[r2SCAN meta-GGA] CoNiAl2 intermetallic [No. 123]: ΔH_f = -0.61 eV atom⁻¹
[r2SCAN meta-GGA] RuRh4Ga5 intermetallic [No. 123]: ΔH_f = -0.67 eV atom⁻¹
[r2SCAN meta-GGA] HfRhPtCu [Pmmm]: ΔH_f = -0.85 eV atom⁻¹
[r2SCAN+rVV10] I4Cl [No. 1]: ΔH_f = -0.07 eV atom⁻¹
[r2SCAN meta-GGA] Y2InGe2 [Cmmm]: ΔH_f = -0.73 eV atom⁻¹
[r2SCAN meta-GGA] Pt3CuSi5 [C2/c]: ΔH_f = -0.45 eV atom⁻¹
[r2SCAN+rVV10] Tl3CrSb2Te6 [C2/m]: ΔH_f = -0.29 eV atom⁻¹
[r2SCAN meta-GGA] Ca3Ni2In2 intermetallic [No. 57]: ΔH_f = -0.35 eV atom⁻¹
[r2SCAN+rVV10] Ba6PSe2Cl3 [No. 12]: ΔH_f = -2.23 eV atom⁻¹
[r2SCAN+U] Cs2PuBr4F2 [No. 2]: ΔH_f = -2.44 eV atom⁻¹
[r2SCAN+rVV10] Fr3MnH5 (francium manganese hydride) [No. 140]: ΔH_f = -0.23 eV atom⁻¹
[r2SCAN meta-GGA] Y2Pd2Cu3 intermetallic [No. 12]: ΔH_f = -0.50 eV atom⁻¹
[r2SCAN meta-GGA] La3Zn4Si2 (lanthanum zinc silicide) [No. 12]: ΔH_f = -0.59 eV atom⁻¹
[r2SCAN+rVV10] C14H16N6NiO4S2 [No. 2]: ΔH_f = -0.27 eV atom⁻¹
[r2SCAN+rVV10] Cs3Sc2PuTe6 [C2/m]: ΔH_f = -1.47 eV atom⁻¹
[r2SCAN meta-GGA] La2PtO4 (lanthanum platinum oxide) [No. 139]: ΔH_f = -2.77 eV atom⁻¹
[r2SCAN meta-GGA] Hf2InN (hafnium indium nitride) [No. 166]: ΔH_f = -1.09 eV atom⁻¹
[r2SCAN meta-GGA] Mg4Ag3In2 intermetallic [No. 12]: ΔH_f = -0.13 eV atom⁻¹
[r2SCAN+U] MgIn2CrF6 (magnesium indium chromium fluoride) [No. 139]: ΔH_f = -2.62 eV atom⁻¹
[r2SCAN meta-GGA] GeIrSe [No. 14]: ΔH_f = -0.51 eV atom⁻¹
[r2SCAN meta-GGA] LaYMg2Ag4 intermetallic [No. 166]: ΔH_f = -0.27 eV atom⁻¹
[r2SCAN meta-GGA] Zr2CrPt9 [P4/mmm]: ΔH_f = -0.85 eV atom⁻¹
[r2SCAN meta-GGA] TbFe5P3 (terbium iron phosphide) [No. 62]: ΔH_f = -0.63 eV atom⁻¹
[r2SCAN meta-GGA] Rb2Pu3AsO12 [No. 1]: ΔH_f = -2.37 eV atom⁻¹
[r2SCAN meta-GGA] Ce5Ho3N8 (cerium holmium nitride) [No. 166]: ΔH_f = -1.80 eV atom⁻¹
[r2SCAN meta-GGA] Mg3Ir2In2 intermetallic [No. 166]: ΔH_f = -0.37 eV atom⁻¹
[r2SCAN meta-GGA] MgTaCo2 intermetallic [No. 123]: ΔH_f = -0.10 eV atom⁻¹
[r2SCAN+U+rVV10] In3TiCl6 (indium titanium chloride) [No. 14]: ΔH_f = -1.33 eV atom⁻¹
[r2SCAN+rVV10] C6H13Cl3CoN2 [No. 4]: ΔH_f = -0.32 eV atom⁻¹
[r2SCAN meta-GGA] Y4Ni3Si (yttrium nickel silicide) [No. 25]: ΔH_f = -0.51 eV atom⁻¹
[r2SCAN meta-GGA] Tl2(HF2)2F [No. 2]: ΔH_f = -1.82 eV atom⁻¹
[r2SCAN meta-GGA] Ag3PaF8 (silver protactinium fluoride) [No. 139]: ΔH_f = -2.64 eV atom⁻¹